First-principles data

| Crystal | Symmetry | Case | Method | Result |
|---|---|---|---|---|
| barium hafnium tungsten oxide (BaHfWO6) | P312 | - | PBE0 | computed VBM–CBM gap 5.68 eV |
| BaMg5Sb4 | I-4 | no spin | r2SCAN+rVV10 | ΔEf -0.66 eV atom⁻¹ |
| Ba2MnTeO6 | Fm-3m | - | r2SCAN+U+rVV10 | net magnetization 0.00 μB per atom |
| chromium niobium oxide (Cr2NbO6) | P21 | - | r2SCAN+U | largest atom-resolved magnetic moment 2.16 Bohr magnetons; magnetisation μ0M 0.62 T; E(lowest non-FM order) − E(FM) 3.6 meV per magnetic atom |
| RbBr3 | Pnma | - | r2SCAN+rVV10 | density 3.97 g cm⁻³; atomisation energy per atom 2.38 eV atom⁻¹ |
| barium lead fluoride (BaPb2F6) | P321 | - | PBE0 | computed lowest direct bandgap 5.76 eV; computed fundamental gap including spin–orbit effects 4.95 eV; density 7.17 g cm⁻³; decomposition energy (negative if stable) 34 meV per atom |
| calcium osmium oxide (CaOs2O6) | R32 | - | r2SCAN linear response | linear-response magnon bandwidth W 259 meV; paramagnetic Curie temperature θp from linear-response theory -660 K; magnon velocity from linear response 90.9 km s⁻¹ |
| Ca3Co5O10 | P-1 | - | r2SCAN+U | density 4.91 g cm⁻³; decomposition energy (negative if stable) 55 meV per atom |
| erbium scandium antimonide (ErScSb) | P4/nmm | - | PBE | ΔEf -0.84 eV atom⁻¹ |
| Al3BC | P63/mmc | - | diffusion Monte Carlo on cohesion (with LDA's fixed nodes, against r2SCAN) | cohesive energy correction ΔE_coh from diffusion quantum Monte Carlo -0.11 eV atom⁻¹ |
| Li5CuO4 | C2/m | - | DD-r2SCANH with spin-orbit coupling | smallest vertical gap relative to the band gap Eg, both from DD-r2SCANH 0.46 eV |
| Hg5O4I2 | P-1 | - | r2SCAN+D4 | density 7.96 g cm⁻³; decomposition energy (negative if stable) 72 meV per atom |
| LiLa2AsO6 | R-3 | - | HSE06 | computed VBM–CBM gap 5.85 eV |
| ZrVCrTl intermetallic | F-43m | - | r2SCAN+rVV10 | density 9.06 g cm⁻³; decomposition energy (negative if stable) 51 meV per atom; atomisation energy per atom 4.30 eV atom⁻¹ |
| LiSbF6 | P-31c | - | PBE | ΔEf -2.49 eV atom⁻¹ |
| GdBiF6 | Pmc21 | - | r²SCAN | largest atom-resolved magnetic moment 6.89 Bohr magnetons; magnetisation μ0M 0.79 T; E(lowest non-FM order) − E(FM) 0.0 meV per magnetic atom |
| lead copper fluoride (PbCu2F6) | C2 | - | r²SCAN | net magnetization 0.00 μB per atom |
| LuNi intermetallic | Pnma | - | r²SCAN | computed VBM–CBM gap 0.00 eV |
| barium rhodium fluoride (BaRhF7) | P-1 | - | r²SCAN | energy cost of F2 loss 0.92 eV per molecule; first-stage gravimetric F2 release capacity 5.1 % |
| (POCl3)(Cl2) | Pc | gap: HSE06, wavelength: 589, thickness: 500 | an independent-particle absorption spectrum (r2SCAN+D4, shifted to HSE06's gap) | computed blueshift of the optical absorption onset from the electronic band gap 0.04 eV; spread in the absorption edge across light polarizations 0.04 eV; linear absorption coefficient at a wavelength of 589 nm 0.00 per μm; photovoltaic efficiency limit for an absorber thickness of 500 nm 0.0 %; real part of the complex refractive index at 589 nm 1.68; birefringence at 589 nm 0.162 |
| chromium boride (CrB4) | Pnnm | - | r²SCAN | elastic shear modulus 280.6 GPa; Young modulus 632 GPa |
| YCrB4 | Cmmm | - | r²SCAN | net magnetization 0.00 μB per atom |
| CsAlF4 | P-62m | - | r²SCAN | optical dielectric constant calculated with r2SCAN 2.08 |
| WCl2F3 | Cm | - | r2SCAN+U+rVV10 | density 4.30 g cm⁻³; decomposition energy (negative if stable) 120 meV per atom |